{"formula": "cristobalite-type BAsO4", "case": "pressure: 6 GPa", "xc": "PBE0@PBE", "computed band gap [eV]": 7.70}
{"formula": "Ge2Si", "sg": "I4_1/amd", "case": "(001)-plane biaxial strain: +3%, cell clamped out of plane", "xc": "HSE06@PBE", "computed band gap [eV]": 0.70}
{"formula": "MoTiN2", "sg": "R3m", "case": "same cell size and shape as HfTiN2", "xc": "r2SCAN", "computed band gap [eV]": 0.00}
{"formula": "Hf2Pd", "sg": "I4/mmm", "case": "(001) biaxial strain, ε = +1%", "xc": "revPBE", "computed band gap [eV]": 0.00}
{"formula": "wurtzite GaN", "sg": "P63mc", "measured": "band gap = 3.4 eV (2H)", "xc": "PBE0@PBE", "computed band gap [eV]": 3.86}
{"formula": "AlBAs2", "sg": "R3m", "case": "(0001) biaxial strain, ε = -0.8%", "xc": "PBEsol+D3(BJ)", "remark": "doubtful: the gap is so narrow that the bands may be crossed or inverted", "computed band gap [eV]": 0.12}
{"formula": "B3 ZnO", "case": "(111) biaxial strain, ε = +1%", "measured": "unstrained ZnO (zinc blende, F-43m): band gap = 3.27 eV", "xc": "GW (G0W0@PBE)", "computed band gap [eV]": 1.76}
{"formula": "NaNCO", "sg": "R3m", "case": "(0001) biaxial strain, ε = +2.4%", "xc": "HSEsol", "computed band gap [eV]": 5.84}